- Zr2MnIr2RhAl2 (space group P-4m2): MACE-MPA-0 (machine-learned potential) (remark: without LO-TO splitting) maximum zone-center phonon frequency (no LO-TO splitting) 293 cm^-1
- ordered Hf0.5Ti0.5Se2 (space group C2/c): rVV10 total energy with respect to the C2/m-ordered phase -1.272 meV atom⁻¹
- beryllium cadmium mercury sulfide BeCdHgS3 (space group Cm): DFT (PBEsol) frequency of the lowest Γ-point optical mode (negative values denote imaginary frequencies) 37.07 cm^-1
- GeSnSSe3 (space group Cm), on the lattice of TiSnSSe3: r2SCAN+rVV10 calculated VBM–CBM gap 0.29 eV
- MoAg intermetallic (space group Pm-3m): EAM (force field) Debye temperature (elastic) 363.4 K
- HfZrSbAs (space group P-6m2): HSE06 hybrid DFT D(E) averaged from about 0.4 eV below to about 0.4 eV above EF 0.230 states/eV per atom
- La2Co2Sn intermetallic (space group R-3m): r2SCAN meta-GGA mass density 5.902 g cm⁻³, mean nearest-neighbour (NN) spacing 2.648 Å, length of lattice vector a 4.341 Å, c lattice constant 26.61 Å, average distance from the Sn site to its 6 nearest neighbors 2.577 Å
- strontium nickel silicide SrNiSi2 (space group Cmcm), on the lattice of SrNiGe2: DFT (PBEsol) D(E) averaged from about 0.2 eV below to about 0.2 eV above EF 0.508 states/eV per atom
- chlorogermane (GeH3Cl) (space group Cmc2_1): r2SCAN+D3(BJ) calculated Eg^dir 5.316 eV
- Ti5Co4Ag intermetallic (space group P4/mmm): EAM (force field) (remark: doubtful: it relaxed to a cell whose proportions differ from the given one's by over 8%) bulk elastic modulus 129 GPa
- nitrogen (N) (space group P6_3/mmc), -1% biaxial strain in the (0001) plane: HSE06+D3 length of lattice vector a 3.630 Å, mass density 1.091 g cm⁻³, mean nearest-neighbour (NN) spacing 1.102 Å, smallest first-neighbour distance of nitrogen 1.102 Å, first-shell N bond distance (max.) 1.102 Å [expt.: unstrained N2 (hexagonal, P63/mmc): a = 4.03, c = 6.59 Å (39 K); unstrained N2 (β, hexagonal, P63/mmc): density = 0.995 g/cm³ (X-ray)]
- magnesium phosphide (Mg3P2) (space group C2/m): DFT (PBEsol) (remark: doubtful: two programs disagree under PBEsol) heat of formation -0.64 eV/atom [expt.: Mg3P2 (cubic, Ia-3): formation enthalpy = -466 kJ/mol]